We ran r²SCAN+rVV10 on SiMe4 adsorbed on bare bixbyite In2O3(111) (coverage 0.56 per nm², intact) and found that its min. nonbonded d(C···In), C in adsorbate, In in surface is 3.11 angstrom and its largest Si-C bond length change upon adsorption is 0.011 angstrom.